Simulation summary

(11-20)-oriented GaAuZr surface (P63mc), slab thickness = 8.7 Å by HSE06 → work function φ 4.53 eV
anti-CdI2-type Ta2C by mBEEF → density of states within about 0.4 eV of the Fermi energy 0.259 states/eV per atom